According to DFT-PBEsol, HfTi₂SiO₈ (space group Cmm2, orthorhombic) has a theoretical smallest valence-to-conduction band gap at the same k-point of 1.702 eV.